DFT results

When Ra2ZrSi2O8 (space group C2/m) is calculated with r2SCAN meta-GGA, the lattice thermal conductivity in its best direction at 300 K by the Boltzmann equation in r2SCAN is 3.44 W/(m K).